DFT results

Task: estimate the r2SCAN result for an In substitutional on C in 4H-carborundum (at the 2b Wyckoff position with 4 Si nearest neighbours, average distance 1.88 Å).
Answer: nearest-neighbour distance d$_{NN}$ of In (neighbour: Si), charge +4 2.37 Å, In off-site displacement, q = +4 0.10 Å, nearest-neighbour distance d$_{NN}$ of In (neighbour: Si), charge 0 2.27 Å, In off-site displacement, q = 0 0.04 Å, nearest-neighbour distance d$_{NN}$ of In (neighbour: Si), charge -1 2.26 Å and In off-site displacement, q = -1 0.00 Å

Q: What does HSE06 give for a substitutional In atom in diamond cubic elemental silicon [Fd$\bar{3}$m]?
A: The nearest-neighbour distance d$_{NN}$ of In (neighbour: Si), charge 0 is 2.48 Å, the In off-site displacement, q = 0 is 0.05 Å, the nearest-neighbour distance d$_{NN}$ of In (neighbour: Si), charge -1 is 2.49 Å and the In off-site displacement, q = -1 is 0.01 Å.